Calculated properties

With r²SCAN+rVV10, we obtain for TlCuSe [P4/nmm] a magnetic moment of 0.00 Bohr magnetons per atom.

With HSE06, we obtain for Li2AuF5 [I4/mcm] a magnetic moment of 0.00 Bohr magnetons per atom.